{"compound": "Si adatom on a freestanding InSe monolayer", "method": "HSE06 hybrid DFT", "remark": "the same atoms are lower as another defect; such sites, shapes and spins missed their lab check", "total spin moment, charge state +2 [μ_B]": 0.0, "Si–Se bond length to the nearest neighbor (q = +2) [Å]": 2.54, "vertical height of Si above the outermost atomic layer of the monolayer, charge state +2 [Å]": 1.34, "Bader charge of the Si atom in charge state +2 [e]": 0.98, "total spin moment, charge state +1 [μ_B]": 1, "Si–Se bond length to the nearest neighbor (q = +1) [Å]": 2.52}
{"compound": "O_i near the a-HfO2/a-InGa3Zn2O8 interface", "system": "0.1 Å inward from interface 2 in amorphous HfO2, bonded to 1 In + 2 O at q = +2 and to 2 Ga + 1 In + 1 Zn at q = -2", "method": "HSE06 hybrid DFT", "remark": "one site in one model; the defect moves or rebonds away from this site; its depth differs with its charge", "net spin moment, q = +1 [μ_B]": 1, "O–Ga bond length, the shortest bond of the O atom, in charge state +1 [Å]": 1.885, "atomic charge of O in the intrinsic atomic orbital basis, charge state +1 [e]": -0.93, "peak single-atom spin from Hirshfeld population analysis, on O, in the +1 charge state [μ_B]": 0.48}
{"compound": "Ge dangling bond (backed by two Si and one Ge) with added OH near the interface of SiO2 on relaxed Si0.5Ge0.5(001)", "system": "0.5 Å from interface 2 on the Si0.5Ge0.5 side", "method": "HSE06 hybrid DFT", "remark": "one site in one model; the passivant doesn't stay bonded at the defect; the defect moves or rebonds away from this site; its rebonding leaves an atom further out short of a bond; its depth differs with its charge", "net spin moment, q = -1 [μ_B]": 1, "peak single-atom spin from Hirshfeld population analysis, on Ge, in the -1 charge state [μ_B]": 0.49}
{"compound": "In_i near the a-HfO2/a-In3GaZn2O8 interface", "system": "on the amorphous HfO2 side of interface 1 at 0.5 Å, 5 O neighbours in the +3 state and 5 O + 1 Zn in the +1 state", "method": "HSE06 hybrid DFT", "remark": "one site in one model", "net spin moment, q = +1 [μ_B]": 0.00, "In–O bond length, the shortest bond of the In atom, in charge state +1 [Å]": 2.051, "atomic charge of In in the intrinsic atomic orbital basis, charge state +1 [e]": 0.79}
{"compound": "As vacancy close to the interface between Al2O3 and the As-terminated GaAs(001) surface", "system": "9.4 Å into the GaAs from interface 1, the upper As-terminated (001) face of GaAs against Al2O3, at a site bonded to 4 Ga", "method": "HSE06 hybrid DFT", "remark": "one site in one model", "net spin moment, q = +2 [μ_B]": 1, "d(Ga–Ga), shortest across the vacancy in the +2 charge state [Å]": 4.28, "peak single-atom spin from Hirshfeld population analysis, on Ga, in the +2 charge state [μ_B]": 0.21}
{"compound": "near-interfacial V_O defect containing 2 added H atoms, m-HfO2(001) on a-SiO2", "system": "defect depth 0.7 Å from interface 1, host m-HfO2", "method": "HSE06 hybrid DFT", "remark": "one site in one model", "net spin moment, q = -1 [μ_B]": 1, "peak single-atom spin from Hirshfeld population analysis, on Hf, in the -1 charge state [μ_B]": 0.38}
{"compound": "near-interfacial oxygen vacancy in the Al2SiO5/GaN(0001) system", "system": "3.3 Å into a-Al2SiO5, interface 1 = Ga-face (0001) GaN in contact with Al2SiO5, site bonded to 2 Al + 1 Si", "method": "HSE06 hybrid DFT", "remark": "one site in one model", "net spin moment, q = 0 [μ_B]": 0.00, "min. Si-Al distance across vacancy (charge state 0) [Å]": 2.53}
{"compound": "one B atom on free-standing monolayer h-BN with a 21.8° tilt boundary of pentagons and heptagons, with B-B bonds", "system": "the relaxed defect's two sides differ, and one is called the upper, where it lands from below", "method": "r2SCAN+rVV10", "remark": "bonds of the sheet break open", "total spin magnetic moment [μ_B]": 1}